Simulation summary

[DD-RSH-CAM] ordered Hf₀.₅Zr₀.₅O₂ (P2₁), rhenium dopant on a hafnium site (Re_{Hf}), an ordered alloy: ZPL position for electron capture by a center of charge +1 = 3.40 eV, relaxation energy for electron capture in charge state +1 = 1.75 eV, average phonon energy ⟨ħω⟩ for electron trapping at a defect of charge +1 = 62 meV, lower-bound Huang-Rhys factor for capture of an electron by the defect with charge +1 = 28.1, classical electron capture barrier for charge state +1 = 0.39 eV, peak emission energy Eem for electron capture at charge +1 (if radiative) = 1.65 eV
[r2SCAN] trimolybdenum silicide (Mo₃Si) (Pm-3n), vacancy-mediated migration of iridium, on Mo's site, paired with a vacancy of Mo (remark: not checked against measurements): solute–vacancy binding enthalpy at 0 K (positive when the pair is bound) = 0.84 eV
[r2SCAN] amorphous In-Ga-Zn oxide (In:Ga:Zn = 2:1:2), Zn atom (bonded to 4 O; 3.93 Å from the defect) at an O vacancy with one H 2.2 Å away (charge -1; as H on metal; the missing O was bonded to 1 In and 3 Zn; the metals nearest to the vacant site are Zn at 1.5 Å, In at 1.9 Å, Zn at 2.4 Å, Zn at 2.5 Å and Zn at 3.7 Å) (remark: not checked against measurements; a learned potential made the glass; metals trap two of the electrons, and in HSE06 such forms are almost never as stable as charge +1; without the cell's charged background, about 0.2 eV higher per unit of positive charge; with the core hole its sign may differ): initial-state Zn 1s core-level shift (CLS) from the mean Zn binding energy in the defect-free film = 0.16 eV, initial-state contribution to the Zn 1s binding energy shift, referenced to the same atom with no defect present = -0.09 eV
[r2SCAN] monoclinic ZrO2 (P21/c), Sr on Zr's site next to a vacancy of O, charge -2, on the O site with 3 Zr at 2.05 to 2.16 Å, atom: Sr with 6 O at 2.30 to 2.56 Å, part of the defect (remark: the vacancy's electrons may be shared out unevenly): ground-state Bader charge of Sr = 1.52 e
[optB88-vdW//rev-vdW-DF2] CH₂OH(ads) on Ir(211) with an initial acetylacetonate coverage of 1.6 per nm², 1.82 nm² cell, acac: acetylacetonate (remark: the same calculation in rev-vdW-DF2 missed its lab check on clean surfaces; an adsorbed state may be short-lived; the layer has a lower arrangement that the search missed; the search may have missed a lower arrangement of the layer; the clean surface's cell may differ in width): change in adsorbate binding energy from the clean surface (positive = weakened, negative = strengthened) = 0.03 eV
[harmonic transition-state theory on optB88-vdW//rev-vdW-DF2] fragmentation of surface-bound Zn(C₂H₅)₂ into surface-bound Zn(C₂H₅) and C₂H₅ on the (0001) face of ruthenium initially covered by 4.9 C₂H₅/nm², 1.02 nm² cell (remark: the same calculation in rev-vdW-DF2 missed its lab check on clean surfaces' barriers; the layer has a lower arrangement that the search missed; the search may have missed a lower arrangement of the layer; no saddle, as the path falls straight to the products; may be too fast, as any rise to the separated fragments isn't counted): common logarithm of the reaction probability per surface collision from the gas phase at 300 °C, layer blocking not included = 0.0
[r2SCAN-D4/SMD//B3LYP-D4] the aqueous cleavage of the Si-O bond of Si(OH)3-OSn(OH)3 (a cluster model of a silicate of Sn) by H3PO4, 3 further explicit waters, etchant at 1 mol/L, associative path (remark: this method missed its lab check; in ωB97M-V/SMD it lies below a neighboring minimum, so is no barrier from that side; includes the metal's uptake of water; the metal may hold too few waters; forms with a further bridge, which can be much lower, were left out): TS2 free energy referenced to the free reactants (H-transfer step, T = 25 °C) = -33.0 kJ/mol, free energy of the H-transfer transition state TS4 relative to the isolated reactants at 25 °C = -19.8 kJ/mol
[r2SCAN with HSE06 band edges] C-type scandium sesquioxide, titanium at an interstitial site (Tiᵢ), in the growth that favours it most, with chemical potentials relative to the elements of 0 eV for Ti (remark: a lower state may be missing; an unsure finite-size correction; not checked against measurements): E_form at the VBM (q = +4) = -10.74 eV, E_form at the VBM (q = +3) = -8.20 eV, defect formation energy E^f for a mid-gap Fermi level = 0.34 eV
[PBEsol] molybdenite (moly disulfide) (P6₃/mmc), tantalum–hydrogen defect pair (Ta_{Mo}–Hᵢ), 2H polytype, at the measured lattice, charge 0, C2v symmetry, local vibrational mode: the 3rd highest of 4: vibrational frequency in the harmonic approximation = 611 cm-1
[optB86b-vdW] SnSSe (S-Sn-Se from the top) on HfSe₂ halfway between AbC AbC and AbC BcA stacking, sites lettered from the bottom, anions in capitals, strained to a common lattice (remark: not checked against measurements): electrostatic potential difference (vacuum above minus vacuum below) = -360.0 mV
[PBEsol] a-SiO₂ (4.1 OH/nm²), band of the bend of OH bonded to Si (mixed with the motion of the slab's own bonds; the higher in wavenumber of 2 such; one mode per cell) at the reacting site before the step O-H* + SiHCl3 → O-SiHCl2* + HCl, 1.5 nm² cell (remark: such values missed their lab check in r2SCAN+rVV10; one small patch, and a learned potential made the glass; less sure, as it couples to atoms that were held): vibrational frequency in the harmonic approximation = 852 cm-1
[r2SCAN with HSE06 band edges] c-boron nitride, gold dopant on a boron site (Au_{B}), in the growth that favours it most, with chemical potentials relative to the elements of 0 eV for Au and -1.6 eV for B (remark: not converged with the cell's size; an unsure finite-size correction; not checked against measurements): E_form at the VBM (q = +2) = 11.12 eV